Simulation summary

We ran LDA on the rhombohedral CaHgO2(11-20) surface in R-3m (7.1 Å thick) and found that its ionization potential is 4.8 eV.